Computed values

At the r2SCAN+SOC level, the point defect Bi_Te (next to 3 Hf) in a sheet of ordered Hf0.75Ti0.25Te2 (1 of 24 replaced) (remark: doubtful: it includes the strain energy of another functional's geometry) shows a substitution energy of 1.79 eV.

According to PBEsol, rhombohedral Sr4Pt2Au (R-3m) has an energy of formation of -0.63 eV per atom.

According to r2SCAN, orthorhombic GeC (germanium carbide) (Cmc2_1) (remark: doubtful) has a mean electron mass of 0.39 electron masses.

According to HSE06, Mg2CdHgSe4 (Cm) has a lattice constant a of 14.21 Å, a lattice constant b of 4.297 Å, a lattice constant c of 7.387 Å, a density of 5.069 g/cm³, a mean distance to the nearest neighbour of 2.599 Å and a β of the conventional cell of 100.2 °.

At the CAM-B3LYP level, hexagonal SrCaSi (P-62m) shows a computed band gap of 3.40 eV.

At the HSE06 level, the (010) surface of VNb2TaO8 (Imm2) (3.4 Å film) (remark: not the ground state) shows an ionization potential of 6.21 eV.

According to r2SCAN, SiGeC2 (Pmn21) has a volume of 11.6 Å³ per atom.

At the SCAN+rVV10 level, hexagonal PtAu3 (P-6m2) shows a density of states within about 0.2 eV of the Fermi level of 0.357 states/eV per atom and a mean Fermi velocity of 9.614 10⁵ m/s.

At the vdW-DF-cx level, PdGeS2Te (C2/m) shows a volume of 23.4 Å³ per atom.

At the OFR2 level, the neutral point defect Xe_i in tetragonal Ca2IrAgC (P4/mmm) (relative to the pure elements, supercell of 30 atoms) (remark: doubtful: it includes the strain energy of another functional's geometry) shows a defect formation energy of 4.13 eV.

According to HSE06, a (11-20)-oriented rhombohedral Zr2TiVC4 surface (R3m) (film thickness 4.7 Å) has a work function of 3.77 eV.

At the r2SCAN level, a neutral O interstitial in CrZnSF5 (P1) (32-atom cell, from the pure elements) shows a defect formation energy of -2.00 eV.

At the HLE17 level, the neutral point defect Va_Ba in tetragonal BaCu2O4 (I4_1/a) (simulation box of 28 atoms) shows a net spin moment of the cell of 2 μB and a largest spin moment on one atom of 0.413 μB.

According to MS-B86bl, the point defect Rb_Ba in tetragonal Ba2PdO2F2 (I4/mmm) (1 of 10 replaced) (remark: doubtful: it includes the strain energy of another functional's geometry) has a substitution energy of 3.79 eV.

At the r2SCAN level, a (100)-oriented tetragonal Ta4Mo surface (I4/m) (film thickness 10.9 Å) shows a surface energy of 3.04 J/m².

At the HSE06 level, a slab cut parallel to the (001) plane of Pb2RuBiO6 (thickness t ≈ 8 Å (ordered-cell indices), Sn substitution at the outermost Pb sites) shows an ionization potential of 5.81 eV.

According to LDA, a freestanding sheet of monoclinic Ge2PtSe2Te2 (C2/m) (3-layer slab) has an electron affinity of 5.22 eV.

According to r2SCAN, the neutral point defect Hg_Zn (site 2 of 2) in monoclinic MgHg3Zn2S6 (Cm) (relative to the pure elements, supercell of 36 atoms) has a defect formation energy of 1.49 eV.

At the PBEsol level, Yb2PdIr3 (R-3m) (remark: doubtful: two programs disagree under PBEsol) shows an energy of formation of -0.57 eV per atom.

At the r2SCAN+SOC level, the neutral point defect Va_Rh (site 1 of 2) in monoclinic Rh3PtTe8 (C2/m) (simulation box of 36 atoms) shows a density of states within about 0.4 eV of the Fermi level of 0.409 states/eV per atom.

According to MACE-MPA-0 (machine-learned potential), monoclinic Ca2Ru3O8 (C2/m) has a shear modulus (Hill average) of 35.82 GPa, a Young's modulus (Hill average) of 97.44 GPa, a Poisson's ratio (Hill average) of 0.360, a longitudinal speed of sound in a polycrystal of 5.666 km/s, a transverse speed of sound in a polycrystal of 2.651 km/s and an elastic Debye temperature of 379.7 K.

At the HISS level, rhombohedral ordered PbSe0.4Te0.6 (R-3m) shows a computed band gap of 1.05 eV.

At the r2SCAN level, S substituting for O (site 3 of 4) in Fe2Bi5O12 (P-1) (1 in 24) (remark: not the ground state) shows a substitution energy of 2.28 eV.

At the r2SCAN level, a neutral Mg vacancy (site 1 of 2) in Mg2IrCuO6 (R3) (40-atom cell) shows a mean outward shift of the defect site's first shell of neighbours of 0.077 Å and a largest shift of a host atom of 0.148 Å.

According to PBEsol, the (100) surface of V5Pd (C2/m) (8.9 Å film) has a computed band gap of 0.00 eV.

According to LDA, cubic ordered Mg0.25Cd0.75Te (P-43m) has a computed band gap of 1.07 eV.

At the r2SCAN+D3(BJ) level, Ta2PdS6 (C2/m) shows a mean distance from Ta to its 7 nearest neighbours of 2.500 Å.

According to PBEsol, trigonal Cu6HfZr2As6 (P-31m) has a computed band gap of 0.00 eV.

At the optB88-vdW level, Ti2Ir6B (P4/mmm) shows a density of states within about 0.4 eV of the Fermi level of 0.391 states/eV per atom.

At the r2SCAN+D3(BJ)-ATM level, a neutral Al-on-In antisite (site 1 of 2) in In2AlN3 (P63mc) (48-atom cell, from the pure elements) shows a defect formation energy of -3.04 eV.

According to r2SCAN-L, Sc2SnSe (R-3m) has a density of states within about 0.4 eV of the Fermi level of 0.674 states/eV per atom.

At the r2SCAN level, the (10-10) surface of MgAg3Zn3 (P63/m) (13.0 Å film) shows a work function of 4.51 eV.